According to r²SCAN on HSE06 geometries, Ga_{Ti} in rutile (titanium dioxide) (charge +1, spin 1, about Cs symmetry, nucleus: Ti with 6 O at 1.84 to 2.13 Å, 2.13 Å from the atom with the most spin, mean of 2 alike) (remark: in a test radical the isotropic part was over 25% off the all-electron value) has an isotropic part of the ⁴⁷Ti hyperfine tensor of 2.02 MHz and an A_dip(⁴⁷Ti) (A∥ = A_iso + 2A_dip) of -0.11 MHz.